Calculated properties

PBE0-D3(BJ) gives the gas-phase reaction MgCp(OH) → MgCp + OH a length of the Mg-O bond to the dissociating ligand before dissociation of 1.790 angstrom, a total Wiberg-Mayer bond order to the dissociating ligand of 0.36, a relaxed force constant of the bond that breaks of 223 N/m, a Bader charge of the leaving ligand in the reactant of -0.88 e and an electronic bond dissociation energy without fragment relaxation of 441 kJ/mol.